Calculated properties

Formula	Space group	Theory	Atomization energy per atom with SOC [eV atom⁻¹]
Hf5Cu3	P4/mmm, no. 123	r²SCAN	5.35
Na2OsO5(O2)	P21	r²SCAN	4.08
Na3OsCl8	C222, no. 21	r2SCAN+rVV10	3.15
C10H18Cl4N4O2W	C2/c, no. 15	r2SCAN+rVV10	4.34
C20H12O5W	P-1, no. 2	r2SCAN+rVV10	5.50
LiPtCl4	C2/c, no. 15	r2SCAN+rVV10	3.17
LaTaN3	P2_1/c, no. 14	r²SCAN	6.52
PtSO4	P42/m	r²SCAN	4.22
Y10Ta4O25	Pm, no. 6	r²SCAN	7.28
Lu2WO6	C2/c, no. 15	r²SCAN	6.92
ZrTa4S8	P6_3/mmc, no. 194	r²SCAN	5.95
CuTaF6	C2/m, no. 12	r2SCAN+rVV10	5.06